HSE06 ΔSCF on r²SCAN+rVV10 geometries gives a surface Ge atom (bonded to 3 Si, and to Zn of the adsorbate; 0.1 Å below the adsorbate-free surface's top heavy atom) beside intact adsorbed ZnEt2 on uncovered (100) face of Si$_{0.5}$Ge$_{0.5}$, reconstructed into asymmetric dimers with primitive (2×2) periodicity (coverage 0.82 × 10¹⁴ cm⁻²) (remark: its lab check passed, but had no case like this; one random arrangement of the alloy; a 3p hole stands in for the 3d one; at best metastable, as a reacted form is lower) a Ge 3d5/2 binding energy (referenced to the vacuum level of the adsorbate-free surface, calibrated to one measured line) of 33.41 eV and an E$_{B}$(Ge 3d5/2) − E$_{B}$(substrate Ge 3d5/2) of -0.52 eV.
PBEsol ΔSCF on r²SCAN+rVV10 geometries predicts that a surface Ge atom (bonded to 3 Ge, and to N of the adsorbate; 0.5 Å below the adsorbate-free surface's top heavy atom; one of 3 alike) beside the adsorbed product of the step Sn(NMe2)4 → Sn(NMe2)3* + NMe2* on bare Ge(100), with buckled dimers (p(2×2)) (coverage 0.78 per nm²) (remark: its lab check passed, but had no case like this; a 3p hole stands in for the 3d one; the product may have lower forms) has a Ge 3d5/2 binding energy (referenced to the vacuum level of the adsorbate-free surface, calibrated to one measured line) of 34.13 eV and an E$_{B}$(Ge 3d5/2) − E$_{B}$(substrate Ge 3d5/2) of 0.30 eV.